At the GFN1-xTB (tight binding) level, tetragonal B2PAs (P-4m2) (+1.5% (100) biaxial strain) shows a lowest optical-branch frequency at the BZ center (negative for an imaginary mode) of 219.7 cm^-1.
According to DFT (PBEsol), monoclinic BiGaO3 (Cm) (under 6 GPa) has a lowest optical-branch frequency at the BZ center (negative for an imaginary mode) of 57.90 cm^-1, a mean clamped-ion dielectric constant of 5.973 and a mean long-wavelength refractive index of 2.444.
At the DFT (r2SCAN) level, cubic perovskite CsMgCl3 shows a lowest optical-branch frequency at the BZ center (negative for an imaginary mode) of 85.66 cm^-1, a mean clamped-ion dielectric constant of 2.858, a mean long-wavelength refractive index of 1.690 and a refractive index difference ne − no of 0.000.
At the DFT (PBEsol) level, rhombohedral Cs2SrS2O8 (R-3m) shows a lowest optical-branch frequency at the BZ center (negative for an imaginary mode) of -55.93 cm^-1, a mean clamped-ion dielectric constant of 2.750, a mean long-wavelength refractive index of 1.658 and a refractive index difference ne − no of -0.014.
At the MACE-MPA-0 (machine-learned potential) level, rhombohedral BaRh2As (R-3m) shows a lowest optical-branch frequency at the BZ center (negative for an imaginary mode) of 47.83 cm^-1.
At the DFT (r2SCAN) level, orthorhombic Li2Al (Cmcm) shows a lowest optical-branch frequency at the BZ center (negative for an imaginary mode) of 112.5 cm^-1.
At the PET-OMat-S (machine-learned potential) level, tetragonal Co2Cu2Al (I4/mmm) shows a lowest optical-branch frequency at the BZ center (negative for an imaginary mode) of 163.2 cm^-1.
At the SevenNet-l3i5 (machine-learned potential) level, CdPb2Sn2Te5 (Imm2) (on the lattice of MgPb2Sn2Te5) shows a lowest optical-branch frequency at the BZ center (negative for an imaginary mode) of -31.58 cm^-1.
According to rVV10, rhombohedral GeSb2Te4 (R3m) (-2% (0001) biaxial strain) has a lowest optical-branch frequency at the BZ center (negative for an imaginary mode) of 32.21 cm^-1.
According to hybrid DFT (HSE06), BaPdNiSi (R3m) has a lowest optical-branch frequency at the BZ center (negative for an imaginary mode) of 53.58 cm^-1.
According to DFT (PBEsol), tetragonal Ta5Pd2 (I4/mmm) (+1.6% (001) biaxial strain) has a lowest optical-branch frequency at the BZ center (negative for an imaginary mode) of 66.14 cm^-1.
According to rVV10, monoclinic Be2Cl3I (Cm) has a lowest optical-branch frequency at the BZ center (negative for an imaginary mode) of 57.92 cm^-1.